Ta2NbIr [Fm-3m], (110) surface, 9.0 Å film by r2SCAN => surface energy σ 2.68 J/m²